Q: What does GFN1-xTB (tight binding) give for HfTi<sub>3</sub>N<sub>4</sub> [R-3m, no. 166] (+2% strain applied along the [0001] axis)?
A: The strain energy is 3.288 meV atom⁻¹ and the uniaxial stress (+ tensile, − compressive) is 5.554 GPa.

Task: estimate the optB88-vdW result for α-SnO [P4/nmm] (+1% biaxial strain in the (001) plane).
Answer: strain energy 1.721 meV atom⁻¹ and avg. in-plane stress (+ = tension) 1.379 GPa

Q: What does PET-MAD-S 1.6 (machine-learned potential) give for Sc<sub>4</sub>InN<sub>5</sub> [C2/m, no. 12] ((001)-plane biaxial strain: +0.8%)?
A: The strain energy is 1.855 meV atom⁻¹ and the avg. in-plane stress (+ = tension) is 3.144 GPa.

Task: estimate the PET-MAD-S 1.6 (machine-learned potential) result for Pt2Pd2GeSi [Cm] (+2.4% uniaxial strain along [010]) (remark: doubtful).
Answer: strain energy 3.626 meV atom⁻¹ and uniaxial stress (+ tensile, − compressive) 3.123 GPa

Q: What does PET-OMat-S (machine-learned potential) give for VW<sub>4</sub>Ge<sub>3</sub>Si<sub>7</sub> [Cm, no. 8] ((100)-plane biaxial strain: -2.4%)?
A: The strain energy is 24.58 meV atom⁻¹ and the avg. in-plane stress (+ = tension) is -12.29 GPa.

Task: estimate the PET-OMAD-S+D3(BJ) (machine-learned potential) result for β-InSe ((0001)-plane biaxial strain: -4.5%, cell clamped out of plane).
Answer: strain energy 35.41 meV atom⁻¹ and avg. in-plane stress (+ = tension) -5.106 GPa

Task: estimate the GGA-PBE result for NaRb<sub>3</sub>H<sub>4</sub> [Pmmm, no. 47] (+1% strain applied along the [010] axis).
Answer: strain energy -0.019 meV atom⁻¹ and uniaxial stress (+ tensile, − compressive) 0.241 GPa

Task: estimate the PET-OMat-S (machine-learned potential) result for beta-Si3N4 [P63/m] (+2.25% biaxial strain in the (0001) plane, other dimensions held).
Answer: strain energy 18.22 meV atom⁻¹ and avg. in-plane stress (+ = tension) 11.74 GPa